We ran r2SCAN molecular dynamics on one impact of a neutral 50 eV Ar atom on clean amorphous Al₂O₃ surface (incident along the normal, on a line that passes 0.79 Å from O 0.6 Å below the top and 0.88 Å from Al 1.2 Å below the top, slab at 0 K) (remark: one trajectory, not a mean; a learned potential made the glass) and found that its greatest depth of the Ar (below the host's highest atom, negative above it) is 0.62 Å, its closest approach of the projectile to any Al atom is 1.45 Å, its closest approach of the projectile to any O atom is 1.52 Å, its greatest recoil energy of any of the slab's Al atoms is 17.38 eV and its greatest recoil energy of any of the slab's O atoms is 10.96 eV.
When one impact of a neutral 15 eV Ar atom on initially bare Si(100), with buckled dimers (p(2×2)), after adding 13.5 F per nm² (incident along the normal, aimed at a point 0.1 Å from the middle of the widest gap between the top atoms, on a line that passes 1.44 Å from F 0.5 Å below the top and 0.89 Å from Si 3.5 Å below the top, slab at 0 K) is calculated with r2SCAN molecular dynamics (remark: one trajectory, not a mean), the greatest depth of the Ar (below the host's highest atom, negative above it) is 1.81 Å, the closest approach of the projectile to any F atom is 1.93 Å, the closest approach of the projectile to any Si atom is 2.05 Å, the greatest recoil energy of any of the slab's Si atoms is 1.78 eV and the greatest recoil energy of any of the slab's F atoms is 2.24 eV.